[PBEsol on HSE06 geometries] monoclinic HfO2 in P21/c, Ti on Hf's site, charge -2, spin 1, about C1 symmetry, nucleus: Hf with 7 O at 2.06 to 2.25 Å, 4.02 Å from the atom with the most spin (remark: hardly checked against measurements for such a metal; the isotropic part lacks core polarization): isotropic ¹⁷⁷Hf hyperfine coupling a = 3.38 MHz, axial ¹⁷⁷Hf hyperfine coupling b (A∥ = a + 2b) = 0.22 MHz